Relaxed structures from a DFT study of these cases:
- a Ga dangling bond (backed by three N) with Ge in place of the Ga near the interface of HfO2 on GaN(0001)
- a Ga dangling bond (backed by three N) near the interface of HfO2 on GaN(0001)

They can include metastable forms and reference structures, such as a clean host or a free molecule. Learned potentials proposed many of the starting structures, and made any amorphous part.

A periodic cell (Ga74GeH3Hf36N75O73, charge +1, net moment 1 μB), relaxed in HSE06:
262
Lattice="11.4785 0 0 -0.4415 11.47 0 0.3635 -0.1144 23.3649" pbc="T T T"
N 6.72 0.425 0.088
N 8.951 2.605 0.09
N 5.777 3.384 0.086
N 2.568 3.981 0.12
N 4.89 6.391 0.128
N 10.252 7.875 0.1
N 0.996 10.256 0.119
N 0.573 1.593 0.192
N 10.977 4.725 0.156
N 1.837 7.028 0.155
N 7.001 8.639 0.214
N 4.166 9.348 0.224
N 8.01 5.64 0.275
N 9.332 10.929 0.336
N 3.667 0.982 0.371
Ga 4.372 4.575 0.725
Ga 0.555 8.432 0.706
Ga 8.82 9.079 0.725
Ga 8.485 0.848 0.789
Ga 10.734 2.913 0.823
Ga 7.547 3.791 0.782
Ga 1.26 5.263 0.806
Ga 9.835 6.111 0.827
Ga 5.841 10.082 0.848
Ga 2.798 10.6 0.769
Ga 5.392 1.631 0.872
Ga 2.247 2.204 0.903
Ga 6.632 6.862 0.948
Ga 3.555 7.612 0.901
Ga -0.334 11.39 0.99
N 4.443 4.577 2.726
N 0.514 8.394 2.713
N 8.883 9.136 2.731
N 8.468 0.764 2.758
N 5.38 1.543 2.807
N 2.269 2.259 2.839
N 10.678 3.004 2.795
N 7.575 3.817 2.758
N 1.357 5.318 2.77
N 9.777 6.102 2.784
N 3.578 7.622 2.827
N 5.826 9.978 2.803
N 2.731 10.669 2.765
N 6.665 6.856 2.854
N -0.373 11.417 2.889
Ga 6.712 0.276 3.427
Ga 3.61 0.981 3.406
Ga 8.902 2.538 3.408
Ga 5.796 3.337 3.393
Ga 2.696 4.061 3.404
Ga 11.084 4.801 3.41
Ga 8.02 5.588 3.426
Ga 4.888 6.335 3.429
Ga 1.797 7.105 3.398
Ga 10.226 7.895 3.378
Ga 7.13 8.666 3.407
Ga 4.057 9.42 3.404
Ga 0.983 10.141 3.423
Ga 9.31 10.915 3.407
Ga 0.505 1.75 3.463
N 6.702 0.239 5.375
N 3.603 0.99 5.362
N 0.498 1.761 5.407
N 8.899 2.527 5.378
N 5.805 3.31 5.354
N 2.706 4.064 5.367
N 11.091 4.816 5.379
N 8.012 5.591 5.384
N 4.911 6.352 5.38
N 1.814 7.11 5.367
N 10.218 7.883 5.358
N 7.13 8.646 5.372
N 4.047 9.404 5.367
N 0.955 10.159 5.384
N 9.325 10.928 5.37
Ga 8.461 0.74 6.005
Ga 5.371 1.513 5.967
Ga 2.277 2.268 5.978
Ga 10.659 3.041 6.029
Ga 7.573 3.803 5.993
Ga 4.474 4.571 5.989
Ga 1.377 5.33 6.004
Ga 9.78 6.101 6
Ga 6.678 6.866 5.999
Ga 3.582 7.627 5.994
Ga 0.499 8.381 6.006
Ga 8.892 9.149 5.997
Ga 5.807 9.922 5.992
Ga 2.725 10.676 5.992
Ga 11.096 11.436 5.987
N 5.383 1.492 7.912
N 2.277 2.267 7.928
N 4.487 4.569 7.936
N 2.718 10.674 7.944
N 11.533 -0.02 7.954
N 8.464 0.72 7.971
N 10.667 3.046 8.01
N 7.584 3.796 7.952
N 1.378 5.331 7.977
N 9.774 6.1 7.976
N 6.676 6.869 7.974
N 3.578 7.624 7.962
N 0.489 8.382 7.975
N 8.89 9.153 7.972
N 5.803 9.909 7.955
Ga 3.617 1 8.532
Ga 5.804 3.273 8.532
Ga 2.726 4.045 8.542
Ga 6.685 0.217 8.582
Ga 0.531 1.752 8.587
Ga 8.89 2.502 8.579
Ga 11.095 4.843 8.633
Ga 8.002 5.587 8.581
Ga 4.9 6.351 8.59
Ga 1.821 7.115 8.599
Ga 10.2 7.879 8.591
Ga 7.123 8.655 8.587
Ga 4.04 9.405 8.59
Ga 0.945 10.183 8.555
Ga 9.349 10.927 8.594
N 6.694 0.197 10.531
N 3.636 1.006 10.457
N 5.811 3.253 10.46
N 2.757 4.035 10.48
N 7.983 5.579 10.537
N 4.037 9.41 10.549
N 0.935 10.196 10.493
N 0.551 1.755 10.564
N 8.891 2.462 10.555
N 4.881 6.359 10.559
N 1.787 7.117 10.586
N 10.161 7.908 10.592
N 7.158 8.679 10.592
N 9.358 10.883 10.616
N 11.095 4.862 10.652
Ga 2.363 2.264 11.125
Ga 10.668 3.025 11.073
Ga 7.544 3.77 11.056
Ga 4.519 4.524 11.121
Ga 1.465 5.276 11.137
Ga 0.487 8.456 11.123
Ga 2.711 10.719 11.084
Ga 8.418 0.671 11.189
Ga 5.383 1.494 11.161
Ga 6.665 6.864 11.155
Ga 3.561 7.652 11.196
Ga 11.602 -0.022 11.264
Ga 9.695 6.102 11.309
Ge 8.88 9.144 11.257
Ga 5.752 9.959 11.285
O 10.586 2.784 12.917
O 7.523 3.681 12.921
O 4.793 4.22 12.944
O 2.056 5.271 12.941
O 2.487 11.025 12.861
O 5.352 1.266 12.957
O 2.486 2.388 13.015
O 6.415 6.889 12.984
O 0.609 8.621 12.987
O 0.308 0.076 13.122
O 8.314 0.582 13.101
O 9.279 6.329 13.069
O 3.39 7.865 13.073
O 5.649 9.91 13.129
Hf 8.813 2.461 13.914
Hf 1.53 7.045 13.895
Hf 0.687 1.935 13.991
Hf 6.427 5.088 14.097
Hf 3.904 0.83 14.169
Hf 5.141 8.037 14.189
Hf 3.336 4.342 14.34
Hf 1.223 10.199 14.343
O 4.705 6.035 14.608
O 11.44 5.982 14.683
Hf 6.872 11.094 14.67
O 8.986 4.098 15.046
Hf 9.435 6.197 15.017
O 6.839 9.005 14.968
O 1.859 0.798 15.14
O 1.474 3.418 15.192
O 3.076 10.463 15.166
O 10.454 1.841 15.362
O 2.418 5.916 15.416
O 7.734 1.697 15.504
O 3.956 2.534 15.452
O 1.45 8.292 15.464
O 5.549 0.4 15.552
O 7.435 6.286 15.557
O 6.014 4.085 15.778
O 11.322 10.161 15.803
O 8.548 10.739 15.873
O 4.291 8.385 16.098
O 9.689 7.942 16.225
Hf 0.7 4.955 16.331
Hf 10.728 0.186 16.686
Hf 6.007 2.225 16.714
Hf 7.843 8.865 16.666
Hf 9.381 3.15 16.906
O 9.988 5.275 16.857
Hf 4.181 10.39 16.86
Hf 2.987 7.124 17.004
Hf 2.53 2.225 17.061
O 6.234 10.184 17.115
Hf 0.006 8.588 17.184
O 4.657 5.864 17.314
O 2.439 4.353 17.354
Hf 6.678 5.463 17.419
O 0.756 6.608 17.484
O 0.847 1.22 17.551
O 7.544 3.455 17.57
O 11.379 3.622 17.624
O 3.551 0.522 17.718
O 6.909 7.505 17.888
O 2.074 8.905 17.855
O 9.808 1.451 18.033
O 4.427 2.829 18.106
O 10.629 10.206 18.19
O 6.119 0.922 18.353
O 8.194 9.578 18.669
Hf 3.83 4.737 18.808
O 8.414 5.811 18.822
O 4.43 9.837 18.843
Hf 10.378 5.625 18.869
O 3.073 6.721 19.068
O 10.491 7.651 19.108
Hf 11.528 2.269 19.203
O 5.869 4.846 19.246
Hf 6.379 10.571 19.162
O 2.127 2.749 19.328
Hf 4.336 1.145 19.631
O 10.068 3.724 19.647
Hf 7.885 7.593 19.722
Hf 2.861 8.917 19.719
Hf 9.649 10.479 19.953
O 11.411 0.563 20.309
O 8.363 0.164 20.43
O 6.433 8.92 20.442
O 2.351 10.703 20.369
O 5.722 0.058 20.738
O 5.553 2.501 20.7
O 1.369 5.124 20.784
O 1.367 7.897 20.861
O 3.91 4.704 20.959
O 9.047 8.728 20.976
O 10.07 5.902 21.065
O 4.006 7.921 21.131
Hf 6.158 4.404 21.159
O 6.88 6.462 21.185
O 2.954 1.482 21.325
O 11.671 2.853 21.294
O 7.933 3.41 21.281
Hf 10.852 7.831 21.295
O 11.157 9.868 21.252
Hf 2.138 3.346 21.444
Hf 7.101 1.337 21.498
Hf 2.647 6.441 21.453
Hf 1.448 -0.062 21.616
Hf 9.995 3.928 21.681
Hf 5.777 8.029 22.076
H 3.976 0.973 22.719
H 8.268 5.763 22.651
H 9.804 10.813 22.693

A periodic cell (Ga74GeH3Hf36N75O73), relaxed in HSE06:
262
Lattice="11.4785 0 0 -0.4415 11.47 0 0.3635 -0.1144 23.3649" pbc="T T T"
N 6.721 0.423 0.086
N 8.952 2.603 0.089
N 5.778 3.38 0.085
N 2.569 3.978 0.117
N 4.891 6.388 0.124
N 1.837 7.025 0.149
N 10.251 7.872 0.099
N 0.995 10.254 0.117
N 0.573 1.591 0.193
N 10.978 4.723 0.156
N 6.999 8.637 0.209
N 4.166 9.347 0.219
N 8.009 5.638 0.274
N 9.332 10.927 0.333
N 3.668 0.98 0.369
Ga 4.373 4.572 0.723
Ga 0.555 8.43 0.705
Ga 8.819 9.078 0.726
Ga 8.486 0.846 0.789
Ga 10.735 2.911 0.827
Ga 7.548 3.789 0.782
Ga 1.262 5.261 0.805
Ga 9.835 6.109 0.828
Ga 5.84 10.079 0.846
Ga 2.798 10.597 0.769
Ga 5.392 1.628 0.872
Ga 2.248 2.202 0.903
Ga 6.632 6.861 0.947
Ga 3.556 7.61 0.896
Ga -0.334 11.388 0.991
N 4.444 4.576 2.723
N 0.514 8.393 2.709
N 8.883 9.136 2.726
N 8.469 0.764 2.755
N 5.38 1.542 2.805
N 2.27 2.259 2.837
N 10.678 3.003 2.795
N 7.576 3.816 2.756
N 1.357 5.318 2.767
N 9.778 6.102 2.782
N 3.578 7.622 2.823
N 5.826 9.977 2.799
N 2.73 10.668 2.763
N 6.665 6.856 2.85
N -0.373 11.416 2.887
Ga 6.713 0.274 3.429
Ga 3.611 0.979 3.409
Ga 8.902 2.536 3.412
Ga 5.797 3.336 3.395
Ga 2.697 4.061 3.406
Ga 11.084 4.803 3.414
Ga 8.02 5.589 3.43
Ga 4.888 6.335 3.43
Ga 1.796 7.106 3.401
Ga 10.225 7.895 3.382
Ga 7.131 8.666 3.41
Ga 4.058 9.419 3.406
Ga 0.983 10.139 3.427
Ga 9.31 10.913 3.411
Ga 0.505 1.748 3.466
N 6.703 0.239 5.372
N 3.603 0.99 5.361
N 0.498 1.761 5.406
N 8.9 2.527 5.376
N 5.805 3.311 5.351
N 2.706 4.065 5.366
N 11.091 4.818 5.379
N 8.013 5.593 5.382
N 4.911 6.354 5.377
N 1.812 7.112 5.366
N 10.217 7.886 5.352
N 7.131 8.648 5.366
N 4.048 9.405 5.364
N 0.955 10.159 5.382
N 9.325 10.928 5.365
Ga 8.464 0.737 6.014
Ga 5.373 1.512 5.97
Ga 2.277 2.269 5.982
Ga 10.659 3.042 6.033
Ga 7.575 3.805 5.996
Ga 4.476 4.573 5.992
Ga 1.376 5.332 6.008
Ga 9.78 6.108 6.011
Ga 6.679 6.872 6.007
Ga 3.581 7.629 5.999
Ga 0.493 8.382 6.018
Ga 8.892 9.15 6.014
Ga 5.81 9.92 6.001
Ga 2.724 10.675 5.997
Ga 11.094 11.435 5.997
N 5.383 1.495 7.91
N 2.278 2.269 7.928
N 7.584 3.798 7.949
N 4.488 4.573 7.936
N 2.718 10.677 7.945
N 11.534 -0.019 7.951
N 8.467 0.721 7.968
N 10.668 3.048 8.007
N 1.378 5.334 7.976
N 9.774 6.107 7.976
N 6.676 6.876 7.969
N 3.576 7.627 7.962
N 0.482 8.384 7.978
N 8.891 9.156 7.966
N 5.806 9.91 7.951
Ga 3.618 1.001 8.536
Ga 5.806 3.274 8.533
Ga 2.726 4.049 8.543
Ga 6.69 0.216 8.582
Ga 0.529 1.749 8.591
Ga 8.891 2.502 8.581
Ga 11.091 4.85 8.635
Ga 8.001 5.595 8.582
Ga 4.905 6.358 8.592
Ga 1.815 7.123 8.604
Ga 10.185 7.891 8.646
Ga 7.136 8.665 8.635
Ga 4.046 9.409 8.593
Ga 0.941 10.183 8.562
Ga 9.35 10.917 8.639
N 6.697 0.201 10.529
N 3.64 1.009 10.46
N 5.812 3.254 10.459
N 2.759 4.039 10.481
N 7.976 5.585 10.532
N 4.034 9.416 10.549
N 0.936 10.198 10.497
N 0.559 1.762 10.566
N 8.89 2.477 10.554
N 11.098 4.861 10.647
N 4.878 6.359 10.559
N 1.789 7.121 10.589
N 10.158 7.908 10.606
N 7.148 8.684 10.589
N 9.369 10.902 10.604
Ga 7.546 3.782 11.05
Ga 2.365 2.267 11.122
Ga 10.669 3.029 11.067
Ga 4.523 4.53 11.113
Ga 1.462 5.282 11.129
Ga 6.669 6.897 11.14
Ga 0.457 8.454 11.116
Ga 2.708 10.718 11.081
Ga 11.575 -0.025 11.248
Ga 8.441 0.659 11.161
Ga 5.393 1.49 11.159
Ga 3.561 7.658 11.187
Ga 9.696 6.128 11.291
Ga 5.778 9.938 11.264
Ge 8.874 9.159 11.578
O 10.593 2.79 12.917
O 7.511 3.681 12.92
O 4.791 4.224 12.94
O 2.05 5.271 12.942
O 2.5 11.029 12.863
O 5.362 1.273 12.961
O 2.495 2.396 13.017
O 6.404 6.891 12.983
O 0.631 8.629 12.99
O 0.33 0.084 13.119
O 8.307 0.607 13.086
O 9.267 6.247 13.068
O 3.391 7.864 13.073
O 5.641 9.919 13.124
Hf 8.811 2.469 13.893
Hf 1.534 7.05 13.889
Hf 0.692 1.933 13.98
Hf 6.426 5.096 14.084
Hf 3.914 0.827 14.166
Hf 5.14 8.038 14.178
Hf 3.333 4.343 14.33
Hf 1.225 10.205 14.331
O 4.699 6.033 14.61
Hf 6.876 11.087 14.614
O 11.44 5.993 14.69
O 8.991 4.096 15.045
Hf 9.43 6.189 15.005
O 6.818 9.011 14.976
O 1.872 0.81 15.145
O 1.477 3.416 15.196
O 3.077 10.461 15.169
O 10.458 1.836 15.358
O 3.97 2.533 15.45
O 2.415 5.915 15.421
O 5.565 0.386 15.546
O 7.739 1.707 15.495
O 1.448 8.289 15.471
O 7.433 6.288 15.554
O 6.022 4.088 15.775
O 11.325 10.167 15.796
O 8.538 10.74 15.868
O 4.287 8.383 16.103
O 9.688 7.946 16.222
Hf 0.697 4.955 16.328
Hf 10.719 0.185 16.674
Hf 6.017 2.223 16.695
Hf 7.84 8.873 16.659
Hf 9.378 3.144 16.892
O 9.978 5.271 16.856
Hf 4.188 10.388 16.857
Hf 2.529 2.218 17.041
Hf 2.984 7.125 17
O 6.228 10.163 17.143
Hf -0.001 8.588 17.166
O 4.657 5.864 17.314
O 2.433 4.348 17.356
Hf 6.681 5.46 17.411
O 0.845 1.22 17.546
O 0.737 6.603 17.497
O 7.546 3.45 17.568
O 11.373 3.622 17.622
O 3.549 0.52 17.711
O 6.922 7.499 17.886
O 2.066 8.898 17.859
O 9.808 1.446 18.03
O 4.427 2.826 18.101
O 10.631 10.201 18.184
O 6.117 0.92 18.347
O 8.197 9.578 18.671
Hf 3.83 4.733 18.8
O 8.41 5.793 18.828
Hf 10.374 5.618 18.862
O 4.418 9.848 18.851
O 3.07 6.717 19.069
O 10.445 7.644 19.117
Hf 11.53 2.265 19.196
O 5.869 4.842 19.241
Hf 6.378 10.566 19.167
O 2.129 2.743 19.33
Hf 4.342 1.15 19.614
O 10.075 3.721 19.652
Hf 7.904 7.59 19.711
Hf 2.854 8.915 19.716
Hf 9.65 10.477 19.948
O 11.409 0.561 20.306
O 8.364 0.165 20.431
O 6.435 8.911 20.434
O 2.336 10.694 20.37
O 5.721 0.062 20.738
O 5.556 2.503 20.694
O 1.367 5.116 20.782
O 1.357 7.887 20.855
O 3.911 4.702 20.954
O 9.042 8.736 20.988
O 10.069 5.897 21.072
O 4.003 7.92 21.13
Hf 6.162 4.406 21.15
O 6.886 6.459 21.18
O 11.158 9.865 21.248
O 2.957 1.475 21.324
O 11.676 2.845 21.295
O 7.936 3.41 21.281
Hf 10.843 7.829 21.296
Hf 2.141 3.339 21.438
Hf 2.644 6.436 21.444
Hf 7.101 1.338 21.498
Hf 1.444 -0.061 21.616
Hf 10 3.924 21.682
Hf 5.78 8.023 22.068
H 8.27 5.759 22.65
H 3.975 0.971 22.717
H 9.803 10.811 22.689
